First-principles data

When V2AlC (space group P63/mmc, #194) (MAX phase, uniaxial tension along [0001], all other stress components relaxed) is calculated with DFT (r2SCAN), the d(V–Al) of the most stretched bond at tensile strain ε = 12.5% is 2.983 angstrom, the d(V–Al) of the most stretched bond at tensile strain ε = 15% is 3.046 angstrom, the d(V–Al) of the most stretched bond at tensile strain ε = 17.5% is 3.111 angstrom, the d(V–Al) of the most stretched bond at tensile strain ε = 20% is 3.182 angstrom, the d(V–Al) of the most stretched bond at tensile strain ε = 22.5% is 3.256 angstrom and the d(V–Al) of the most stretched bond at tensile strain ε = 25% is 3.333 angstrom.